DFT results

Calculations on pyrite-type SnO2 (Pa-3) with DFT-HSE06 yield a theoretical E_gap of 2.68 eV. In the lab, SnO2 (phase not stated) shows a band gap of 3.5 eV (approximate value, undoped n-type).